Calculated properties

- intermetallic CaAu5 (F-43m), neutral O interstitial (O_i), supercell of 24 atoms, under calcium-rich conditions: PBE+D4 (remark: doubtful: it includes the strain energy of another functional's geometry) formation energy -0.31 eV
- rutile-type MoO2, (001) surface plane, slab thickness = 6.7 Å: r2SCAN+rVV10 work function Φ 4.17 eV; vs measured: MoO2 (P21/c): work function 5.9 eV (photoemission spectroscopy)
- Sr2Sc2CAs2 (P-6m2), neutral Sr vacancy (V_Sr), 28-atom supercell, referenced to the pure elements: DFT (LDA) (remark: doubtful: it includes the strain energy of another functional's geometry) formation energy 2.86 eV
- BAlN2 (Pmn2_1), (100) surface plane, slab thickness = 4.2 Å: DFT-PBE (remark: doubtful: it includes the strain energy of another functional's geometry) E_surf 1.32 J/m^2